Computed values

We ran PBE on AlNbO4 (space group Imm2) (remark: doubtful) and found that its effective mass of electrons is 1.60 m₀.
We ran PBEsol on Ca₄NSbBr₂ (space group I4̄m2, No. 119) and found that its effective mass of electrons is 0.41 m₀.